Formula	System	Functional	Remark	Excess stress per face along the cell's 5.06 Å edge (positive if tensile) [N/m]	Excess stress per face perpendicular to the cell's 5.06 Å edge (positive if tensile) [N/m]	Magnitude of the shear excess stress per face along the cell's 5.06 Å edge [N/m]
vacuum-separated ZrO2 (001) slab containing 6 cation planes and constructed from the non-centrosymmetric orthorhombic structure (space group Pca2_1)	polar axis c, with 1 × (O added as a peroxide) on each face per 27 Å² cell, faces named by its polarization as cut	r2SCAN+rVV10	not checked against measurements; the film left that phase as it relaxed, and what it became depends on the search	0.66	6.03	4.98
slab model of the tetragonal Hf0.5Zr0.5O2 (112) surface (P42/nmc, free-standing, 7 cation layers)	indexed on a 3.6 × 3.6 × 5.2 Å cell, Hf and Zr in alternate planes, bare	r2SCAN+rVV10	not checked against measurements; the film left that phase as it relaxed, and what it became depends on the search	-3.70	2.97	0.03